{"compound": "Zn3Ga2Se6", "space_group": "R3, rhombohedral", "method": "r2SCAN", "formation energy per atom [eV/atom]": -0.78}